Computed values

crystal	system	method	remark	result
interstitial H in amorphous In-Ga-Zn oxide (In:Ga:Zn = 3:2:1)	174-atom sample no. 7	r²SCAN	a learned potential made the glass; not checked against measurements	average site energy over all O sites, referenced to the lowest-energy configuration found, q = +1 0.95 eV; energy standard deviation across all O sites, charge +1 0.37 eV
an O vacancy in amorphous InGaZnO4 of low density (5.24 g/cm³)	168-atom sample no. 5	r²SCAN	a learned potential made the glass; not checked against measurements	average site energy over all O sites, referenced to the lowest-energy configuration found, q = +2, local relaxation only 1.96 eV; σE over all O sites (q = +2, each only locally relaxed) 0.77 eV
hydrogen interstitial (H_i) in amorphous In₂O₃	model 6 (180 atoms/cell)	r²SCAN	a learned potential made the glass; not checked against measurements	average site energy over all O sites, referenced to the lowest-energy configuration found, q = +1 0.96 eV; energy standard deviation across all O sites, charge +1 0.40 eV
an O vacancy in amorphous Ga-Zn oxide (Ga:Zn = 5:1)	174-atom sample no. 6	r²SCAN	a learned potential made the glass; not checked against measurements	average site energy over all O sites, referenced to the lowest-energy configuration found, q = +2, local relaxation only 1.94 eV; σE over all O sites (q = +2, each only locally relaxed) 0.83 eV
an O vacancy in amorphous In-Ga-Zn oxide (In:Ga:Zn = 1:3:2)	168-atom sample no. 4	r²SCAN	a learned potential made the glass; not checked against measurements	average site energy over all O sites, referenced to the lowest-energy configuration found, q = +2, local relaxation only 2.04 eV; σE over all O sites (q = +2, each only locally relaxed) 0.84 eV
hydrogen interstitial (H_i) in amorphous Ga₂O₃	model 6 (180 atoms/cell)	r²SCAN	a learned potential made the glass; not checked against measurements	average site energy over all O sites, referenced to the lowest-energy configuration found, q = +1 1.24 eV; energy standard deviation across all O sites, charge +1 0.43 eV
interstitial H in amorphous In-Ga-Zn oxide (In:Ga:Zn = 2:1:1)	171-atom sample no. 3	r²SCAN	a learned potential made the glass; not checked against measurements	average site energy over all O sites, referenced to the lowest-energy configuration found, q = +1 0.93 eV; energy standard deviation across all O sites, charge +1 0.36 eV
vacant O site in amorphous In–Ga–Zn oxide (In:Ga:Zn = 4:1:1)	model 3 (174 atoms/cell)	r²SCAN	a learned potential made the glass; not checked against measurements	average site energy over all O sites, referenced to the lowest-energy configuration found, q = +2, local relaxation only 1.22 eV; σE over all O sites (q = +2, each only locally relaxed) 0.59 eV
V_O in amorphous Ga-Zn-O (Ga:Zn = 1:1 at. ratio)	model 2 (162 atoms/cell)	r²SCAN	a learned potential made the glass; not checked against measurements	average site energy over all O sites, referenced to the lowest-energy configuration found, q = +2, local relaxation only 2.07 eV; σE over all O sites (q = +2, each only locally relaxed) 0.86 eV
V_O in amorphous Ga-Zn-O (Ga:Zn = 1:5 at. ratio)	model 1 (150 atoms/cell)	r²SCAN	a learned potential made the glass; not checked against measurements	average site energy over all O sites, referenced to the lowest-energy configuration found, q = +2, local relaxation only 1.63 eV; σE over all O sites (q = +2, each only locally relaxed) 0.58 eV
H_i defect in amorphous In-Ga-Zn oxide, cation ratio In:Ga:Zn = 10:1:1	model 2 (177 atoms/cell)	r²SCAN	a learned potential made the glass; not checked against measurements	average site energy over all O sites, referenced to the lowest-energy configuration found, q = +1 0.97 eV; energy standard deviation across all O sites, charge +1 0.41 eV
vacant O site in amorphous In–Ga–Zn oxide (In:Ga:Zn = 2:3:1)	model 6 (174 atoms/cell)	r²SCAN	a learned potential made the glass; not checked against measurements	average site energy over all O sites, referenced to the lowest-energy configuration found, q = +2, local relaxation only 1.94 eV; σE over all O sites (q = +2, each only locally relaxed) 0.97 eV
H at an interstitial site in amorphous In-Ga oxide (In:Ga = 2:1 at. ratio)	model 7 (180 atoms/cell)	r²SCAN	a learned potential made the glass; not checked against measurements	average site energy over all O sites, referenced to the lowest-energy configuration found, q = +1 0.93 eV; energy standard deviation across all O sites, charge +1 0.40 eV
interstitial H in amorphous In-Ga-Zn oxide (In:Ga:Zn = 3:1:2)	168-atom sample no. 6	r²SCAN	a learned potential made the glass; not checked against measurements	average site energy over all O sites, referenced to the lowest-energy configuration found, q = +1 0.77 eV; energy standard deviation across all O sites, charge +1 0.38 eV
H at an interstitial site in amorphous In-Zn oxide (In:Zn = 2:1 at. ratio)	model 3 (168 atoms/cell)	r²SCAN	a learned potential made the glass; not checked against measurements	average site energy over all O sites, referenced to the lowest-energy configuration found, q = +1 1.08 eV; energy standard deviation across all O sites, charge +1 0.38 eV
an O vacancy in amorphous In-Ga oxide (In:Ga = 1:2)	180-atom sample no. 7	r²SCAN	a learned potential made the glass; not checked against measurements	average site energy over all O sites, referenced to the lowest-energy configuration found, q = +2, local relaxation only 2.00 eV; σE over all O sites (q = +2, each only locally relaxed) 0.73 eV
H at an interstitial site in amorphous In-Zn oxide (In:Zn = 1:3 at. ratio)	model 3 (153 atoms/cell)	r²SCAN	a learned potential made the glass; not checked against measurements	average site energy over all O sites, referenced to the lowest-energy configuration found, q = +1 1.24 eV; energy standard deviation across all O sites, charge +1 0.40 eV
vacant O site in amorphous In–Ga–Zn oxide (In:Ga:Zn = 5:1:6)	model 1 (162 atoms/cell)	r²SCAN	a learned potential made the glass; not checked against measurements	average site energy over all O sites, referenced to the lowest-energy configuration found, q = +2, local relaxation only 1.44 eV; σE over all O sites (q = +2, each only locally relaxed) 0.71 eV
H at an interstitial site in amorphous In-Ga oxide (In:Ga = 3:1 at. ratio)	model 6 (180 atoms/cell)	r²SCAN	a learned potential made the glass; not checked against measurements	average site energy over all O sites, referenced to the lowest-energy configuration found, q = +1 0.56 eV; energy standard deviation across all O sites, charge +1 0.36 eV
interstitial H in amorphous In-Zn oxide (In:Zn = 1:2)	156-atom sample no. 4	r²SCAN	a learned potential made the glass; not checked against measurements	average site energy over all O sites, referenced to the lowest-energy configuration found, q = +1 0.71 eV; energy standard deviation across all O sites, charge +1 0.31 eV
vacant O site in amorphous In–Ga–Zn oxide (In:Ga:Zn = 1:2:1)	model 7 (171 atoms/cell)	r²SCAN	a learned potential made the glass; not checked against measurements	average site energy over all O sites, referenced to the lowest-energy configuration found, q = +2, local relaxation only 1.79 eV; σE over all O sites (q = +2, each only locally relaxed) 0.80 eV
H at an interstitial site in amorphous In-Ga oxide (In:Ga = 1:5 at. ratio)	model 6 (180 atoms/cell)	r²SCAN	a learned potential made the glass; not checked against measurements	average site energy over all O sites, referenced to the lowest-energy configuration found, q = +1 1.13 eV; energy standard deviation across all O sites, charge +1 0.43 eV
H at an interstitial site in amorphous Ga-Zn oxide (Ga:Zn = 2:1 at. ratio)	model 4 (168 atoms/cell)	r²SCAN	a learned potential made the glass; not checked against measurements	average site energy over all O sites, referenced to the lowest-energy configuration found, q = +1 1.00 eV; energy standard deviation across all O sites, charge +1 0.41 eV
vacant O site in amorphous In–Ga–Zn oxide (In:Ga:Zn = 4:2:3)	model 4 (168 atoms/cell)	r²SCAN	a learned potential made the glass; not checked against measurements	average site energy over all O sites, referenced to the lowest-energy configuration found, q = +2, local relaxation only 1.45 eV; σE over all O sites (q = +2, each only locally relaxed) 0.72 eV